Simulation summary

At the r2SCAN meta-GGA level, BaCaGa2 in Pnma shows a R at λ = 450 nm of 45 %, a R at λ = 550 nm of 57 %, a R at λ = 633 nm of 53 % and a R at λ = 650 nm of 52 %.